trigonal ordered Rb0.5K0.5Se0.5S0.5 in P3m1, trigonal by DFT-r2SCAN => density 2.801 g/cm³, mean nearest-neighbor separation 2.809 Å, lattice constant a 5.197 Å, cell parameter along the c axis 5.971 Å, avg. NN distance at the Rb site (6 neighbors) 3.522 Å